Formula	Symmetry	Case	Functional	Remark	Result
Ba₄O₁₂Ru₃Ti	R3̄m	under 5 GPa	DFT (r2SCAN)	doubtful: the average over energy may be far from the value at the Fermi level itself, and can even change the other way	electronic DOS in a window of about ±0.4 eV centered on the Fermi energy 0.297 states/eV per atom; spin polarisation in the vicinity of the Fermi level -53.10 %
Se₈SiV₄	F4̄3m	-	MS-B86bl	-	electronic DOS in a window of about ±0.4 eV centered on the Fermi energy 0.439 states/eV per atom; spin polarisation in the vicinity of the Fermi level 88.12 %; maximum local spin moment 1.976 μ_B
Al₃Zr₅	I4/mcm	-	DFT (PBEsol)	doubtful: the average over energy may be far from the value at the Fermi level itself, and can even change the other way	electronic DOS in a window of about ±0.4 eV centered on the Fermi energy 1.095 states/eV per atom
S₂Se₂TiW	P3̄m1	-	DFT (LDA)	-	electronic DOS in a window of about ±0.4 eV centered on the Fermi energy 0.298 states/eV per atom
Fe₂Pd₉Zr	P4/mmm	-	DFT (LDA)	-	electronic DOS in a window of about ±0.4 eV centered on the Fermi energy 0.915 states/eV per atom; spin polarisation in the vicinity of the Fermi level -39.17 %; maximum local spin moment 3.233 μ_B
Ag₂AlBa₄Zn	Cm	-	optPBE-vdW	-	electronic DOS in a window of about ±0.4 eV centered on the Fermi energy 0.946 states/eV per atom
Co₅Ti₆	Immm	-	HSEsol	-	electronic DOS in a window of about ±0.4 eV centered on the Fermi energy 0.705 states/eV per atom
As₂CdSi	Amm2	-	SG4	-	electronic DOS in a window of about ±0.4 eV centered on the Fermi energy 0.268 states/eV per atom
Hg₃Mn₃S₄Te₂	P3m1	-	optPBE-vdW	-	electronic DOS in a window of about ±0.4 eV centered on the Fermi energy 0.240 states/eV per atom; spin polarisation in the vicinity of the Fermi level -63.83 %; maximum local spin moment 4.350 μ_B
PuSi3	P4/mmm	-	r2SCAN-L	-	electronic DOS in a window of about ±0.4 eV centered on the Fermi energy 0.758 states/eV per atom; maximum local spin moment 4.544 μ_B
Mn3Co3Al5Ge	Cmm2	-	DFT (r2SCAN)	-	electronic DOS in a window of about ±0.4 eV centered on the Fermi energy 0.385 states/eV per atom; spin polarisation in the vicinity of the Fermi level -20.13 %; maximum local spin moment 3.088 μ_B
AlRu₃SnY	P6₃/mmc	-	HISS	-	electronic DOS in a window of about ±0.4 eV centered on the Fermi energy 0.529 states/eV per atom
CoIr₃Ru₃	Cm	120° spiral magnetic order	DFT (PBEsol)	-	electronic DOS in a window of about ±0.4 eV centered on the Fermi energy 1.145 states/eV per atom; maximum local spin moment 0.822 μ_B; relative energy vs. the run started with all spins parallel 99.41 meV per Co atom
In₅Ni	I4/mcm	biaxial ε_∥ = +1.5%, (001) plane	N12	-	electronic DOS in a window of about ±0.4 eV centered on the Fermi energy 0.375 states/eV per atom
Si2CGe	Cmm2	-	rSCAN	-	electronic DOS in a window of about ±0.4 eV centered on the Fermi energy 0.043 states/eV per atom
O₆PdSr₂Zr	P4/mmm	P4/mmm ordered phase, 33% dissimilar pairs	DFT (PBEsol)	-	electronic DOS in a window of about ±0.4 eV centered on the Fermi energy 0.610 states/eV per atom; energy relative to the Fm3̄m ordering 81.89 meV per atom